Computed values

crystal; space group; system; theory; remark; computed band gap [eV]
Cu2ZnO3 (100); Pmmn; film thickness 3.9 Å; HSE06; -; 0.97
Cs2SnZn2Te4; C2/m; -; vdW-DF3-opt1; -; 0.38
Ba2SO5; C2; -; DD-PBE0; -; 4.37
LaFe2AlO6 (100); Imm2; film thickness 8.4 Å; HSE03; -; 1.86
Co3Ni; Pmmn; (100) surface, 11.9 Å film; HSE06; -; 0.00
K2HSBr (010); P21/m; film thickness 14.4 Å; HSE12s; -; 4.11
TaMo5Mn2Ru4; I4mm; -; GGA-PBEsol; -; 0.00
CaHf4Zn5; P4/mmm; -; HSE06; -; 0.00
Y3C2; -; slab model of the (11-20) surface, ~7 Å thick; SG4; -; 0.00
La5Ag4 (010); C2/m; film thickness 6.0 Å; vdW-DF-cx; -; 0.00
Sc3HfCu2; P4/mmm; -; vdW-DF3-opt1; -; 0.00
RuIr2Co2; -; slab model of the (0001) surface, approximately 10 Å thick, indexed in the ordered unit cell, with Rh on the outermost Ir sites; BEEF-vdW; -; 0.00
Nb2V3Fe; P63/mmc; -; HSE06; -; 0.00
Sc4PdIn3; P4/mmm; (110) surface, 4.6 Å film; HSE06; -; 0.00
W4Mo3 (11-20); R3m; film thickness 11.1 Å; r2SCAN+rVV10+SOC; -; 0.00
CaCuSn (100); P4/nmm; film thickness 4.4 Å; HSE06; -; 0.00
ordered In0.25Al0.75P0.75As0.25; Pm; -; HSE12; -; 2.63
LaRh2Pt3; Cmmm; -; LDA; -; 0.00
ordered Pb2Zn0.5Cd0.5SnTe4; I4/mmm; -; rMS-RPBEl; -; 0.00
HfNi2Cu; I4/mmm; -; HSE06; -; 0.00
BaY2Se3; C2/m; -; GGA-PBEsol; -; 0.00
Ce2N2Se (11-20); P-3m1; film thickness 3.9 Å; HSE06; -; 2.52
BaAu2InSn; I-4m2; (100) surface, 4.6 Å film; HSEsol; -; 0.00
BeZn3Te3S; R3m; -; r²SCAN; -; 1.67
HfNb2C3; P-3m1; (10-10) surface, 8.3 Å film; LDA; -; 0.00
SrScAs; P4/nmm; (100) surface, 6.4 Å film; HSE06; doubtful; 0.31
AuAsO4; I-4; -; r²SCAN; -; 2.31
Li2HfCl6; R-3; -; HISS; -; 6.28
MgYPt2 (110); P4/mmm; film thickness 7.3 Å; HSE06; -; 0.00
Hg2Tl4SeO; P2/m; -; GGA-PBEsol; -; 0.00
RuCoNi; C2/m; -; r²SCAN; -; 0.00
ZrNi2Si2 (100); P4/nmm; film thickness 3.8 Å; HSE06; -; 0.00